Simulation summary

At the PBEsol level, a single Ru adatom on the Cu(111) surface whose outermost layer is one-quarter Co (remark: a lower site may have been missed; the added element's arrangement is assumed) shows an adatom–surface-atom exchange energy of -1.235 eV. At the PBEsol level, a single Ru adatom on the Ta(110) surface whose outermost layer is one-quarter Ni (remark: the added element's arrangement is assumed) shows an adatom–surface-atom exchange energy of -0.615 eV. According to PBEsol, a Ru self-adatom on Ru(0001) with 25 at.% Sb in the outermost layer (remark: functionals disagree on its spin; the added element's arrangement is assumed) has an adatom–surface-atom exchange energy of -2.917 eV. According to r²SCAN+rVV10, a single Ru adatom on the W(110) surface whose outermost layer is one-quarter Cu (remark: the added element's arrangement is assumed) has an adatom–surface-atom exchange energy of -0.501 eV.